DFT results

r2SCAN+rVV10 with HSE06 band edges run on NiSi₃P₄(102)/GaAsO₄(011̄2) finished: E_v(NiSi₃P₄) - E_v(GaAsO₄) = 4.09 eV, E_c(NiSi₃P₄) - E_c(GaAsO₄) = -0.310 eV
r2SCAN+rVV10 run on Imma BaAg2(011) on I41/amd YVO4(100) finished: shortest film–substrate distance = 2.59 Å, interfacial dipole = -2.13 eV
r2SCAN+rVV10 run on Cmcm ZrSi2(021) on Cmcm HfGe2(021) finished: work per unit area to separate the interface into two free surfaces = 3.05 J/m^2, shortest film–substrate distance = 2.48 Å, work function of ZrSi₂ minus that of HfGe₂ = 0.201 eV
r2SCAN+rVV10 run on HfPdSn(110) on SrNb₂O₆(010), lattice match 2 finished: work per unit area to separate the interface into two free surfaces = 1.64 J/m^2, shortest film–substrate distance = 1.97 Å, interfacial dipole = 0.890 eV
HSE06 with r2SCAN's spin-orbit shift run on bilayer with PtTeSe on top of PtS₂ finished: calculated band gap E_g of PtS₂ = 2.62 eV, calculated band gap E_g of PtTeSe = 1.13 eV
r2SCAN+rVV10 run on SnSb₂Te₄(0001) on InF₃(011̄2) finished: work per unit area to separate the interface into two free surfaces = 0.111 J/m^2, shortest film–substrate distance = 2.75 Å, interfacial dipole = -0.183 eV
r2SCAN+rVV10 with HSE06 band edges run on ZrN(100)/orthorhombic BaTiO₃(100) interface (remark: this method failed a lab check: a barrier's change between two metals on one substrate) finished: n-type SBH = 0.180 eV, p-type SBH = 3.34 eV
r2SCAN+rVV10 run on Pmmn TaNi3(001) on P63/mmc BN(0001) (remark: this method failed a lab check: work of separation) finished: work per unit area to separate the interface into two free surfaces = 0.781 J/m^2
r2SCAN+rVV10 with HSE06 band edges run on NaI(110)/KBiS₂(101̄4) finished: E_v(NaI) - E_v(KBiS₂) = -0.501 eV, E_c(NaI) - E_c(KBiS₂) = 2.27 eV
r2SCAN+rVV10 run on BaS(100) on CaS(100) finished: work per unit area to separate the interface into two free surfaces = 0.380 J/m^2, shortest film–substrate distance = 3.22 Å, interfacial dipole = -0.369 eV
r2SCAN+rVV10 run on Ir(111) on Al2O3(100) (β-gallia structure) (remark: this method failed a lab check: a work of adhesion's change between two substrates) finished: reversible work per unit area to separate the interface into two free surfaces = 0.700 J/m^2, work of adhesion (capped at twice the metal surface energy) = 0.703 J/m^2, contact angle (CA) = 139 degrees
r2SCAN+rVV10 with HSE06 band edges run on CaCrO₄(100)/CuGaS₂(101) finished: E_v(CaCrO₄) - E_v(CuGaS₂) = -2.79 eV, E_c(CaCrO₄) - E_c(CuGaS₂) = -1.42 eV
r2SCAN+rVV10 with HSE06 band edges run on orthorhombic BaTiO₃(010)/RbAu(110) finished: E_v(BaTiO₃) - E_v(RbAu) = -2.97 eV, E_c(BaTiO₃) - E_c(RbAu) = 0.363 eV
r2SCAN+rVV10 run on P63/mmc Co(10-10) on P-6m2 LiPd(10-11) finished: work per unit area to separate the interface into two free surfaces = 2.87 J/m^2, shortest film–substrate distance = 2.39 Å, work function of Co minus that of LiPd = 1.13 eV
r2SCAN+rVV10 run on Li(110) on Hf₅Te₄(110) finished: work per unit area to separate the interface into two free surfaces = 0.999 J/m^2, shortest film–substrate distance = 2.60 Å, work function of Li minus that of Hf₅Te₄ = -0.226 eV
r2SCAN+rVV10 run on InAs(100) on La₄O₄Se₃(100) finished: work per unit area to separate the interface into two free surfaces = 0.571 J/m^2, shortest film–substrate distance = 2.25 Å, interfacial dipole = 1.15 eV